compound & symmetry & case & functional & remark & Hf-177 isotropic HFCC [MHz] & dipolar ¹⁷⁷Hf hyperfine coupling constant T (A∥ = a$_{iso}$ + 2T) [MHz] \\
\hline
monoclinic HfO$_2$ & P2$_1$/c & Ca dopant on a Hf site, charge -1, spin 1/2, about C1 symmetry, nucleus: Hf with 7 O at 2.04 to 2.20 Å, 2.09 Å from the atom with the most spin & PBEsol on HSE06 geometries & this charge is never the stable one; the isotropic part lacks core polarization & -15.6 & -0.43 \\